DFT results

At the r2SCAN+U+rVV10 level, BiI3-type FeCl3 (evaluated at temperature T = 300 K) shows a median speed (heat carriers along the worst direction) of 1.6 km/s and a median lifetime (heat carriers along the worst direction) of 11 ps.

According to r2SCAN, AlMgLiF6 (P321) (evaluated at temperature T = 300 K) has a frequency below which heat is carried (50%) of 80 cm-1 and a frequency below which heat is carried (90%) of 186 cm-1.

At the HSE06+SOC level, valence-band holes in GaAs shows a Seebeck coefficient at 900 K (doping 1e+18 per cm³) of 614 μV/K, a Seebeck coefficient at 900 K (doping 1e+19 per cm³) of 418 μV/K, a Seebeck coefficient at 900 K (doping 1e+20 per cm³) of 234 μV/K and a Seebeck coefficient at 900 K (doping 1e+21 per cm³) of 102 μV/K.

At the r2SCAN+U level, W3InO9 (P6mm) shows a magnetisation of 0.023 T and a spin polarisation at Fermi level of 8 %.